DFT results

crystal	system	theory	remark	Mo 3d5/2 binding energy (referenced to the Fermi level, calibrated to one measured line) [eV]	molybdenum 3d5/2 core-electron binding energy shift (ΔCEBE) from the same level in the substrate [eV]
clean (110) surface of molybdenum	surface Mo atom (bonded to 10 Mo, and to F and C of the adsorbate; level with the adsorbate-free surface's top heavy atom; one of 2 alike) beside intact adsorbed CF2, adsorbed at a surface density of 0.89 × 10¹⁴ per cm²	RPBE ΔSCF on r²SCAN+rVV10 geometries	its lab check passed, but had no case like this; at best metastable, as a reacted form is lower	227.82	-0.08